Relaxed structures from a DFT study of interstitial B at the 30° Shockley partial in C (Fd-3m)

They can include metastable forms and reference structures, such as a clean host or a free molecule. Learned potentials proposed many of the starting structures, and made any amorphous part.

The defect in the perfect supercell (BC576, net moment 1 μB), relaxed in r2SCAN:
577
Lattice="13.0796 -12.3316 0 13.0796 12.3316 0 0 0 10.0687" pbc="T T T"
C 13.078 -10.794 -0.001
C 14.532 -10.278 -0.001
C 7.267 -6.68 -0.001
C 8.719 -4.627 -0.001
C 5.816 -4.111 0.001
C 5.815 -2.57 0.001
C 10.17 -2.573 -0.001
C 23.252 -2.595 0.013
C 2.911 -2.056 0.003
C 7.266 -2.058 0.001
C 2.909 -0.514 0.001
C 7.267 -0.517 0.001
C 11.625 -0.521 0.001
C 20.327 -0.488 0
C 24.704 -0.52 0
C 4.361 0 0.001
C 8.72 -0.006 0.002
C 13.077 -0.005 -0.001
C 4.361 1.541 0
C 8.722 1.533 0.004
C 13.081 1.535 0.002
C 10.181 2.037 0.009
C 5.815 2.055 0.001
C 14.533 2.053 0.001
C 5.817 3.598 0
C 10.188 3.568 0.016
C 14.537 3.593 0.004
C 7.274 4.11 0.002
C 11.64 4.094 0.012
C 15.989 4.11 0.002
C 11.649 5.635 0.017
C 7.29 5.661 0.012
C 15.993 5.651 0.004
C 13.098 6.157 0.012
C 17.444 6.166 0.002
C 13.111 7.701 0.017
C 17.445 7.707 0.002
C 14.551 8.218 0.009
C 14.54 9.761 0.005
C 11.628 10.268 0.002
C 13.08 12.328 0.001
C 8.797 6.06 0.089
C 10.298 8.184 0.087
C 8.937 7.558 0.195
C 19.632 -4.631 1.23
C 21.081 -2.58 1.233
C 12.352 -10.28 1.257
C 12.351 -8.738 1.256
C 16.713 -8.735 1.256
C 9.445 -8.223 1.256
C 13.804 -8.224 1.256
C 9.445 -6.682 1.257
C 13.802 -6.683 1.255
C 18.168 -6.679 1.253
C 6.541 -6.166 1.258
C 10.897 -6.169 1.256
C 15.254 -6.168 1.254
C 6.542 -4.625 1.259
C 10.895 -4.628 1.257
C 15.246 -4.626 1.255
C 7.993 -4.113 1.258
C 12.346 -4.115 1.256
C 16.694 -4.109 1.254
C 21.112 -4.138 1.272
C 3.638 -2.569 1.262
C 7.992 -2.572 1.259
C 12.347 -2.574 1.256
C 16.697 -2.566 1.253
C 5.089 -2.056 1.26
C 9.444 -2.06 1.259
C 13.798 -2.058 1.255
C 22.529 -2.064 1.256
C 18.148 -2.045 1.252
C 0.729 -0.516 1.26
C 5.088 -0.515 1.26
C 9.446 -0.52 1.26
C 13.802 -0.517 1.257
C 18.155 -0.505 1.253
C 22.524 -0.519 1.254
C 2.182 -0.001 1.26
C 6.54 -0.002 1.26
C 10.9 -0.01 1.261
C 15.254 0 1.255
C 19.608 0.014 1.255
C 23.978 -0.005 1.257
C 2.18 1.54 1.258
C 6.541 1.538 1.26
C 10.904 1.527 1.266
C 15.258 1.541 1.258
C 23.978 1.538 1.256
C 19.613 1.55 1.256
C 7.995 2.048 1.263
C 12.357 2.046 1.264
C 3.634 2.055 1.258
C 16.71 2.058 1.256
C 21.07 2.057 1.255
C 8.001 3.587 1.268
C 12.363 3.585 1.268
C 16.714 3.598 1.259
C 21.072 3.597 1.256
C 5.088 4.111 1.256
C 9.471 4.065 1.292
C 13.814 4.104 1.265
C 18.166 4.113 1.258
C 9.489 5.577 1.316
C 13.82 5.645 1.269
C 18.169 5.653 1.259
C 10.939 6.137 1.292
C 6.547 6.164 1.255
C 15.27 6.163 1.265
C 10.983 7.691 1.316
C 15.274 7.705 1.267
C 12.402 8.211 1.293
C 16.721 8.22 1.263
C 12.364 9.757 1.269
C 13.813 10.275 1.263
C 13.079 -10.793 2.516
C 14.533 -10.278 2.516
C 10.172 -8.738 2.515
C 14.532 -8.737 2.515
C 11.624 -8.224 2.515
C 15.985 -8.223 2.514
C 7.267 -6.68 2.516
C 11.623 -6.683 2.514
C 15.984 -6.681 2.512
C 8.719 -6.168 2.516
C 13.075 -6.17 2.513
C 17.439 -6.167 2.51
C 8.718 -4.627 2.516
C 13.071 -4.628 2.513
C 17.436 -4.625 2.503
C 5.817 -4.111 2.518
C 10.169 -4.114 2.515
C 14.522 -4.113 2.511
C 18.896 -4.111 2.497
C 5.815 -2.57 2.518
C 10.17 -2.574 2.516
C 14.523 -2.571 2.512
C 18.888 -2.569 2.501
C 23.258 -2.576 2.523
C 2.911 -2.055 2.521
C 7.266 -2.058 2.518
C 11.622 -2.061 2.516
C 15.975 -2.054 2.51
C 20.345 -2.061 2.499
C 2.909 -0.514 2.519
C 7.266 -0.517 2.519
C 11.625 -0.522 2.518
C 15.978 -0.512 2.512
C 20.343 -0.513 2.505
C 24.707 -0.518 2.518
C 0.001 -0.003 2.518
C 4.361 -0.001 2.518
C 8.72 -0.006 2.52
C 13.077 -0.005 2.517
C 17.431 0.006 2.511
C 21.797 -0.003 2.511
C 4.361 1.541 2.517
C 8.722 1.533 2.523
C 13.081 1.534 2.52
C 17.435 1.546 2.513
C 21.797 1.54 2.513
C 10.181 2.036 2.53
C 5.814 2.053 2.518
C 14.533 2.052 2.518
C 18.889 2.062 2.513
C 23.251 2.052 2.514
C 5.815 3.595 2.517
C 10.187 3.567 2.539
C 14.538 3.593 2.521
C 18.892 3.601 2.515
C 7.27 4.105 2.522
C 11.64 4.093 2.533
C 15.99 4.11 2.519
C 20.346 4.111 2.515
C 7.273 5.647 2.522
C 11.65 5.634 2.541
C 15.994 5.651 2.521
C 8.735 6.143 2.542
C 13.1 6.157 2.534
C 17.444 6.167 2.519
C 8.735 7.695 2.544
C 13.111 7.702 2.54
C 17.446 7.707 2.52
C 10.198 8.212 2.543
C 14.553 8.218 2.531
C 14.54 9.761 2.523
C 11.631 10.272 2.522
C 12.352 -10.279 3.774
C 12.351 -8.738 3.773
C 16.712 -8.736 3.774
C 9.445 -8.223 3.773
C 13.804 -8.224 3.773
C 9.445 -6.682 3.773
C 13.802 -6.683 3.771
C 18.165 -6.68 3.771
C 6.542 -6.165 3.775
C 10.897 -6.169 3.773
C 15.254 -6.168 3.769
C 6.542 -4.625 3.776
C 10.895 -4.628 3.773
C 15.249 -4.627 3.765
C 19.617 -4.625 3.764
C 7.993 -4.113 3.776
C 12.344 -4.115 3.771
C 16.702 -4.111 3.76
C 21.076 -4.115 3.783
C 3.638 -2.569 3.779
C 7.992 -2.572 3.776
C 12.346 -2.574 3.772
C 16.702 -2.568 3.763
C 21.07 -2.57 3.765
C 5.089 -2.056 3.777
C 9.444 -2.06 3.776
C 13.797 -2.058 3.77
C 18.157 -2.052 3.76
C 22.526 -2.059 3.776
C 0.728 -0.516 3.778
C 5.088 -0.515 3.777
C 9.446 -0.52 3.778
C 13.801 -0.517 3.773
C 18.159 -0.509 3.764
C 22.524 -0.516 3.772
C 2.181 -0.001 3.777
C 6.54 -0.002 3.777
C 10.9 -0.011 3.779
C 15.252 0.001 3.77
C 19.613 0.006 3.762
C 23.978 -0.003 3.775
C 2.18 1.54 3.775
C 6.54 1.539 3.778
C 10.904 1.525 3.782
C 15.257 1.541 3.774
C 19.615 1.547 3.767
C 23.978 1.539 3.774
C 7.994 2.05 3.78
C 12.357 2.045 3.781
C 3.633 2.054 3.775
C 16.709 2.059 3.772
C 21.07 2.056 3.77
C 7.996 3.591 3.782
C 12.363 3.585 3.786
C 16.714 3.599 3.775
C 21.072 3.597 3.772
C 5.086 4.109 3.774
C 9.454 4.096 3.79
C 13.814 4.104 3.783
C 18.166 4.115 3.773
C 9.454 5.641 3.798
C 13.82 5.646 3.786
C 18.169 5.654 3.776
C 6.541 6.164 3.774
C 10.911 6.156 3.794
C 15.27 6.163 3.782
C 10.911 7.701 3.799
C 15.276 7.706 3.784
C 12.368 8.217 3.791
C 16.723 8.221 3.78
C 12.358 9.759 3.783
C 13.811 10.275 3.781
C 13.079 -10.793 5.034
C 14.532 -10.278 5.034
C 10.172 -8.737 5.032
C 14.531 -8.738 5.032
C 11.624 -8.224 5.032
C 15.984 -8.223 5.031
C 7.267 -6.679 5.033
C 11.623 -6.683 5.031
C 15.98 -6.682 5.028
C 8.719 -6.167 5.033
C 13.074 -6.17 5.029
C 17.432 -6.166 5.026
C 8.719 -4.627 5.033
C 13.069 -4.628 5.027
C 17.42 -4.623 5.016
C 5.817 -4.111 5.036
C 10.17 -4.114 5.033
C 14.516 -4.113 5.022
C 18.871 -4.107 5.012
C 5.815 -2.57 5.036
C 10.17 -2.574 5.034
C 14.52 -2.57 5.024
C 18.877 -2.561 5.016
C 23.251 -2.572 5.039
C 2.91 -2.055 5.037
C 7.267 -2.058 5.035
C 11.622 -2.061 5.033
C 15.97 -2.052 5.02
C 20.333 -2.04 5.014
C 2.908 -0.514 5.036
C 7.266 -0.517 5.036
C 11.625 -0.522 5.035
C 15.976 -0.51 5.024
C 20.336 -0.5 5.017
C 24.706 -0.516 5.035
C 0 -0.002 5.035
C 4.361 -0.001 5.035
C 8.719 -0.005 5.036
C 13.077 -0.005 5.033
C 17.427 0.009 5.021
C 21.795 0.003 5.027
C 4.36 1.54 5.035
C 8.721 1.534 5.038
C 13.081 1.534 5.037
C 17.433 1.549 5.026
C 21.797 1.543 5.029
C 10.178 2.041 5.038
C 5.813 2.053 5.035
C 14.533 2.053 5.035
C 18.887 2.067 5.024
C 23.251 2.054 5.031
C 5.813 3.595 5.035
C 10.181 3.577 5.041
C 14.538 3.593 5.038
C 18.891 3.603 5.029
C 7.267 4.107 5.039
C 11.635 4.099 5.043
C 15.989 4.11 5.036
C 20.345 4.112 5.031
C 11.638 5.642 5.047
C 7.266 5.651 5.038
C 15.993 5.651 5.038
C 13.092 6.16 5.043
C 17.445 6.167 5.036
C 13.099 7.704 5.042
C 17.447 7.707 5.037
C 14.547 8.219 5.039
C 14.539 9.761 5.039
C 11.628 10.274 5.039
C 8.723 6.158 5.053
C 8.712 7.71 5.051
C 10.179 8.218 5.054
C 12.352 -10.279 6.292
C 12.351 -8.738 6.291
C 16.711 -8.736 6.291
C 9.445 -8.222 6.29
C 13.803 -8.224 6.29
C 9.445 -6.681 6.291
C 13.8 -6.684 6.288
C 18.16 -6.68 6.287
C 6.542 -6.166 6.293
C 10.897 -6.169 6.29
C 15.249 -6.168 6.285
C 19.613 -6.163 6.29
C 6.542 -4.625 6.293
C 10.895 -4.628 6.29
C 15.233 -4.625 6.275
C 19.58 -4.615 6.27
C 7.993 -4.112 6.293
C 12.346 -4.115 6.288
C 16.669 -4.108 6.264
C 21.023 -4.079 6.285
C 3.637 -2.57 6.295
C 7.993 -2.572 6.293
C 12.347 -2.574 6.29
C 16.685 -2.562 6.272
C 21.048 -2.54 6.272
C 5.088 -2.056 6.295
C 9.444 -2.059 6.293
C 13.797 -2.058 6.287
C 22.519 -2.054 6.291
C 18.132 -2.034 6.265
C 0.728 -0.515 6.295
C 5.087 -0.515 6.294
C 9.446 -0.519 6.294
C 13.801 -0.517 6.29
C 18.147 -0.495 6.273
C 22.521 -0.512 6.289
C 2.181 -0.001 6.294
C 6.54 -0.002 6.294
C 10.9 -0.008 6.294
C 15.252 0.001 6.287
C 19.6 0.035 6.266
C 23.978 -0.001 6.292
C 2.18 1.54 6.293
C 6.54 1.538 6.295
C 10.903 1.53 6.296
C 15.257 1.541 6.29
C 23.977 1.54 6.291
C 19.609 1.561 6.277
C 7.994 2.049 6.296
C 12.356 2.047 6.296
C 3.632 2.054 6.293
C 16.709 2.059 6.288
C 21.069 2.061 6.286
C 7.995 3.589 6.297
C 12.36 3.587 6.299
C 16.714 3.599 6.292
C 21.072 3.599 6.289
C 5.084 4.109 6.292
C 9.458 4.085 6.293
C 13.812 4.105 6.297
C 18.166 4.114 6.29
C 9.46 5.615 6.3
C 13.816 5.647 6.299
C 18.169 5.653 6.293
C 10.914 6.154 6.305
C 15.268 6.164 6.297
C 10.935 7.704 6.302
C 15.271 7.706 6.297
C 12.377 8.216 6.295
C 16.72 8.22 6.296
C 12.358 9.76 6.298
C 13.81 10.275 6.297
C 10.172 -8.736 7.549
C 14.53 -8.738 7.55
C 11.624 -8.224 7.549
C 15.982 -8.223 7.549
C 11.623 -6.683 7.549
C 15.977 -6.683 7.545
C 13.074 -6.169 7.548
C 17.424 -6.163 7.539
C 13.07 -4.628 7.547
C 17.37 -4.617 7.511
C 14.517 -4.112 7.543
C 18.77 -4.091 7.483
C 14.52 -2.57 7.544
C 18.836 -2.532 7.511
C 11.622 -2.06 7.55
C 15.968 -2.051 7.54
C 20.286 -1.954 7.487
C 15.975 -0.51 7.544
C 20.314 -0.457 7.514
C 17.426 0.011 7.54
C 21.79 0.009 7.54
C 17.433 1.549 7.546
C 21.796 1.546 7.546
C 18.886 2.066 7.544
C 23.25 2.055 7.549
C 18.891 3.602 7.548
C 20.345 4.112 7.549
B 8.802 7.643 7.503
C 13.079 -10.792 7.551
C 14.532 -10.278 7.551
C 7.267 -6.68 7.55
C 8.719 -6.167 7.55
C 8.719 -4.627 7.551
C 5.816 -4.111 7.553
C 10.17 -4.114 7.55
C 5.815 -2.57 7.553
C 10.17 -2.573 7.551
C 23.258 -2.571 7.552
C 2.91 -2.056 7.554
C 7.267 -2.057 7.552
C 2.908 -0.515 7.553
C 7.266 -0.517 7.553
C 11.625 -0.521 7.551
C 24.708 -0.514 7.553
C 0.001 0 7.553
C 4.36 -0.001 7.553
C 8.72 -0.005 7.553
C 13.077 -0.005 7.55
C 4.359 1.539 7.552
C 8.722 1.535 7.555
C 13.081 1.535 7.553
C 10.179 2.042 7.555
C 5.812 2.052 7.553
C 14.533 2.053 7.551
C 5.811 3.592 7.552
C 10.184 3.576 7.558
C 14.537 3.593 7.554
C 7.261 4.103 7.556
C 11.636 4.098 7.558
C 15.989 4.11 7.552
C 7.268 5.643 7.55
C 11.642 5.639 7.561
C 15.992 5.651 7.554
C 8.735 6.077 7.556
C 13.093 6.159 7.559
C 17.444 6.166 7.553
C 13.101 7.702 7.559
C 17.445 7.707 7.554
C 10.255 8.233 7.56
C 14.546 8.218 7.556
C 14.538 9.761 7.555
C 11.63 10.281 7.557
C 20.644 -3.809 8.647
C 19.431 -4.57 8.732
C 20.96 -2.415 8.743
C 12.351 -10.28 8.809
C 12.35 -8.738 8.808
C 16.712 -8.734 8.809
C 9.445 -8.222 8.808
C 13.803 -8.224 8.808
C 9.445 -6.682 8.808
C 13.801 -6.683 8.807
C 18.165 -6.672 8.805
C 6.541 -6.166 8.81
C 10.897 -6.169 8.808
C 15.252 -6.168 8.805
C 19.624 -6.138 8.797
C 6.542 -4.625 8.81
C 10.896 -4.628 8.808
C 15.24 -4.624 8.804
C 7.993 -4.113 8.81
C 12.346 -4.114 8.807
C 16.681 -4.106 8.796
C 3.637 -2.57 8.812
C 7.993 -2.572 8.81
C 12.347 -2.573 8.808
C 16.689 -2.562 8.799
C 5.088 -2.056 8.812
C 9.445 -2.059 8.81
C 13.798 -2.057 8.806
C 22.5 -2.072 8.8
C 18.136 -2.037 8.793
C 0.729 -0.515 8.812
C 5.088 -0.515 8.811
C 9.446 -0.519 8.811
C 13.801 -0.517 8.808
C 18.149 -0.499 8.8
C 22.517 -0.518 8.806
C 2.181 -0.001 8.811
C 6.54 -0.002 8.812
C 10.9 -0.008 8.811
C 15.253 0.001 8.806
C 19.602 0.024 8.798
C 23.975 -0.005 8.809
C 2.18 1.54 8.81
C 6.541 1.538 8.812
C 10.904 1.529 8.814
C 15.257 1.541 8.809
C 23.976 1.538 8.809
C 19.61 1.555 8.805
C 7.995 2.049 8.814
C 12.357 2.047 8.813
C 3.634 2.055 8.81
C 16.709 2.059 8.807
C 21.069 2.059 8.806
C 7.999 3.589 8.815
C 12.361 3.586 8.817
C 16.713 3.598 8.81
C 21.071 3.598 8.808
C 5.087 4.113 8.808
C 9.467 4.077 8.826
C 13.813 4.105 8.815
C 18.166 4.113 8.809
C 9.479 5.593 8.834
C 13.818 5.646 8.817
C 18.169 5.653 8.811
C 10.926 6.146 8.824
C 15.268 6.163 8.814
C 10.963 7.695 8.834
C 15.271 7.705 8.815
C 12.39 8.211 8.826
C 16.72 8.22 8.813
C 12.361 9.758 8.816
C 13.811 10.275 8.815
C 8.529 7.806 9.001
C 10.171 -8.737 10.067
C 14.531 -8.737 10.067
C 11.624 -8.224 10.067
C 15.985 -8.222 10.066
C 11.623 -6.683 10.066
C 15.982 -6.681 10.064
C 8.719 -6.168 10.067
C 13.075 -6.169 10.066
C 17.434 -6.163 10.064
C 13.071 -4.628 10.066
C 17.406 -4.619 10.066
C 10.17 -4.114 10.067
C 14.52 -4.112 10.064
C 18.837 -4.089 10.058
C 14.522 -2.57 10.064
C 18.857 -2.547 10.062
C 11.622 -2.06 10.067
C 15.972 -2.052 10.062
C 20.305 -2.012 10.062
C 15.977 -0.511 10.064
C 17.429 0.008 10.063
C 21.793 0.001 10.066
C 17.434 1.547 10.065
C 21.796 1.542 10.065
C 18.887 2.063 10.066
C 23.25 2.053 10.066
C 18.891 3.601 10.067
C 20.345 4.112 10.067
